Simulation summary

compound  case  functional  shortest center-to-ligand W-F distance [Å]  maximum W–F distance (central atom to ligand) [Å]  d(W–N) [Å]  smallest F–W–F bond angle [deg]  max. bond angle F-W-F [deg]  smallest F–W–N valence angle [deg]
gaseous WF5(NH2)  name: amidopentafluorotungsten  ωB97X-D3(BJ)  1.839  1.870  1.930  84  168  84